DFT results

Within r²SCAN, a (11-20) film of CuFeSb (about 8 Å thick, with Au for the outermost Cu) is found to have a density of states within about 0.2 eV of the Fermi level of 0.470 states/eV per atom, a spin polarisation near the Fermi level of -14.16 % and a largest spin moment on one atom of 3.087 μB. In<sub>3</sub>Te (#166) was studied in TM, where its density of states within about 0.2 eV of the Fermi level equals 0.407 states/eV per atom and its mean Fermi velocity equals 9.392 10⁵ m/s.